Simulation summary

SiO2(101) (α-cristobalite, single SiOH: 4.9 nm⁻²), C atom (in C9H23HfN2O; bonded to H, O and 2 C) of the adsorbed product of the step O-Hf(NEtMe)3* + iPrOH → O-Hf(NEtMe)2(OiPr)* + HNEtMe (earlier: Hf(NEtMe)4 binds at O-H and loses NEtMe as HNEtMe), adsorbed at a surface density of 0.61 × 10¹⁴ per cm²; HSE06 ΔSCF on r2SCAN+rVV10 geometries (remark: its lab check passed, but had no case like this; the product may have lower forms); C 1s XPS binding energy referred to the vacuum level of the surface before adsorption and calibrated to a single measured peak: 291.81 eV
(110) surface of molybdenum with a 2×1 superstructure of oxygen in threefold hollows at half-monolayer coverage, C atom (bonded to O and Ru, and to 2 Mo of the surface) of intact adsorbed tricarbonyl(1,3-cyclohexadiene)ruthenium, adsorbed at a surface density of 0.89 × 10¹⁴ per cm²; r2SCAN ΔSCF on r2SCAN+rVV10 geometries (remark: its lab check passed, but had no case like this; at best metastable, as a reacted form is lower); C 1s BE (vs. EF, one-point calibration to experiment): 285.34 eV